| formula | symmetry | case | theory | remark | ⁴³Ca quadrupolar coupling constant C_Q [MHz] | Voronoi atomic spin population ρ [electrons] |
|---|---|---|---|---|---|---|
| wurtzite AlN | P6_3mc | complex of a C dopant on a N site and a Ca dopant on an Al site, charge -1, spin 1/2, about C3v symmetry, nucleus: Ca with 3 N at 2.19 to 2.20 Å and 1 C at 2.25 Å, part of the defect, 2.25 Å from the atom with the most spin | DD-PBE0 on HSE06 geometries | - | -4.01 | 0.085 |
| monoclinic ZrO2 | P2_1/c | complex of a Ca dopant on a Zr site and a Si dopant on a Zr site, charge -1, spin 1/2, about C1 symmetry, nucleus: Ca with 7 O at 2.19 to 2.61 Å, part of the defect, 4.69 Å from the atom with the most spin | DD-PBE0 on HSE06 geometries | this charge is never the stable one | -5.16 | 0.006 |
| baddeleyite-type HfO2 | - | complex of a Ca dopant on a Hf site and a Cu interstitial defect, charge 0, spin 1/2, about C1 symmetry, nucleus: Ca with 7 O at 2.19 to 2.40 Å and 1 Cu at 2.52 Å, part of the defect, 2.52 Å from the atom with the most spin | r2SCAN on HSE06 geometries | - | 1.29 | -0.003 |